Calculated properties

Compound & Case & Method & Remark & Distance from the attacked Sc to the leaving O [Å] & Distance from the attacked Sc to the molecule's F [Å] & Distance from the molecule's F to the transferred H [Å] & Distance from the leaving O to the transferred H [Å] \\
\hline
Sc$_2$O$_3$ in the amorphous state & reaction Sc-O + HF → Sc-F + H-O of one molecule with one Sc-O bond, at one 2.18 Å bond picked for a low transition state, with the attacked Sc bonded to 7 O, and the leaving O to 4 Sc at angles of 98°, 104° and 143° to the bond, in the product & r2SCAN+rVV10 & a learned potential made the glass; other bonds change too; the molecule falls apart with no barrier; the attacked bond doesn't fully break & 2.48 & 2.26 & 2.30 & 1.03 \\